Formula & Symmetry & Functional & Result \\
\hline
CsPb2InCl8 & P-1, triclinic & r2SCAN+rVV10 & mean Bader charge (Cs) 0.88 e; mean Bader charge (Pb) 1.35 e; mean Bader charge (In) 1.73 e; mean Bader charge (Cl) -0.66 e \\
CaAu2Ge2 & I4/mmm, tetragonal & r2SCAN & mean Bader basin volume (Ca) 14.3 Å³; mean Bader basin volume (Au) 26.2 Å³; mean Bader basin volume (Ge) 18.7 Å³ \\
Y2TaRu5Si2 & P4/mbm & r2SCAN & bulk modulus 201 GPa \\
Pd3Au3Ga2 & P-62m, hexagonal & r2SCAN & plasma frequency 6.02 eV; rms Fermi velocity 6.79 ×10⁵ m/s; resistivity times mean free path 10.9 ×10⁻¹⁶ Ω m²; lowest plasma frequency 5.25 eV; highest plasma frequency 6.38 eV; resistivity times mean free path along best axis 10.8 ×10⁻¹⁶ Ω m² \\
CrPSe2S2 & C2/m & r2SCAN+rVV10 & mean electron mass 0.89 electron masses \\
ZnScVO4 & C2/m, monoclinic & HSE06 & sizes of the largest moments within atomic spheres (V) 1.52 μB \\
NaInAs & C2/m & r2SCAN+rVV10 & mean electron mass 0.18 electron masses \\
LiLa2VO6 & P-1, triclinic & r2SCAN & electrons per atom (filled shells, La 5d) 1.1; band centre from the valence band top (filled shells, La 5d) -1.92 eV; electrons per atom (filled shells, La 4f) 0.2; band centre from the valence band top (filled shells, La 4f) -0.97 eV; electrons per atom (filled shells, V 3d) 3.0; band centre from the valence band top (filled shells, V 3d) -3.64 eV \\
Tl9GdTe6 & I4/m, tetragonal & r2SCAN+rVV10 & magnetisation 0.16 T \\
Zn2InGa2 & P4/mbm, tetragonal & r2SCAN & unscreened plasma energy of free electrons 10.09 eV; least unscreened plasma energy over polarisations 9.59 eV; lowest plasmon 12.36 eV; plasmonic quality −ε1/ε2 at 633 nm 3.9; sunlight absorbed by an opaque piece 6 %; daylight through a 10 nm film 12 % \\
C7H8Cl3N & P2_1/c, monoclinic & r2SCAN+rVV10 & electron density of states mass 7.0 m_e; effective density of conduction states at 300 K 4.7e+20 per cm³; distance to the next conduction band 0.00 eV; hole mass 19 m_e; hole density of states mass 10 m_e; effective density of valence states at 300 K 8e+20 per cm³ \\
RbTlRuBr6 & P312, trigonal & r2SCAN+rVV10 & nearest neighbours (Ru–Br) 2.50 Å; nearest neighbours (Tl–Br) 2.86 Å; nearest neighbours (Rb–Br) 3.36 Å \\